Calculated properties

With DFT (r2SCAN), we obtain for La2 Mg1 Pt2 [P4/mbm] an imaginary part of the interband dielectric function at 3 eV of 13 and an imaginary part of the interband dielectric function at 5 eV of 7.7.